DFT results

CuAu6Al2 in Fmmm
functional: r2SCAN
reflectance at a wavelength of 450 nm: 57 %
reflectance at a wavelength of 550 nm: 70 %
reflectance at a wavelength of 633 nm: 78 %
reflectance at a wavelength of 650 nm: 79 %

HfTiFeCo in F-43m
functional: r2SCAN
reflectance at a wavelength of 450 nm: 55 %
reflectance at a wavelength of 550 nm: 53 %
reflectance at a wavelength of 633 nm: 52 %
reflectance at a wavelength of 650 nm: 53 %

CaPd2B in P6222
functional: r2SCAN
reflectance at a wavelength of 450 nm: 44 %
reflectance at a wavelength of 550 nm: 57 %
reflectance at a wavelength of 633 nm: 61 %
reflectance at a wavelength of 650 nm: 61 %

NbFeRh2 in P4/mmm
functional: r2SCAN
reflectance at a wavelength of 450 nm: 63 %
reflectance at a wavelength of 550 nm: 66 %
reflectance at a wavelength of 633 nm: 64 %
reflectance at a wavelength of 650 nm: 63 %

SmIrIn2 in Cmcm
functional: r2SCAN
reflectance at a wavelength of 450 nm: 53 %
reflectance at a wavelength of 550 nm: 51 %
reflectance at a wavelength of 633 nm: 52 %
reflectance at a wavelength of 650 nm: 52 %

Sr2MgAg3Sn4 in P-4m2
functional: r2SCAN
reflectance at a wavelength of 450 nm: 44 %
reflectance at a wavelength of 550 nm: 42 %
reflectance at a wavelength of 633 nm: 44 %
reflectance at a wavelength of 650 nm: 47 %

Mg3Si2 in C2/c
functional: r2SCAN
reflectance at a wavelength of 450 nm: 65 %
reflectance at a wavelength of 550 nm: 61 %
reflectance at a wavelength of 633 nm: 56 %
reflectance at a wavelength of 650 nm: 55 %

Sr2Cu3ZnGa4 in P-4m2
functional: r2SCAN
reflectance at a wavelength of 450 nm: 62 %
reflectance at a wavelength of 550 nm: 68 %
reflectance at a wavelength of 633 nm: 72 %
reflectance at a wavelength of 650 nm: 73 %

Zr2Rh3In in P-3m1
functional: r2SCAN
reflectance at a wavelength of 450 nm: 46 %
reflectance at a wavelength of 550 nm: 42 %
reflectance at a wavelength of 633 nm: 40 %
reflectance at a wavelength of 650 nm: 40 %

Ca4Ga2Ge5 in P2/m
functional: r2SCAN
reflectance at a wavelength of 450 nm: 51 %
reflectance at a wavelength of 550 nm: 50 %
reflectance at a wavelength of 633 nm: 44 %
reflectance at a wavelength of 650 nm: 43 %

Sc2Ni3Zn4 in Fmmm
functional: r2SCAN
reflectance at a wavelength of 450 nm: 55 %
reflectance at a wavelength of 550 nm: 63 %
reflectance at a wavelength of 633 nm: 67 %
reflectance at a wavelength of 650 nm: 68 %

Nb3Ru5B2 in P4/mbm
functional: r2SCAN
reflectance at a wavelength of 450 nm: 59 %
reflectance at a wavelength of 550 nm: 58 %
reflectance at a wavelength of 633 nm: 57 %
reflectance at a wavelength of 650 nm: 57 %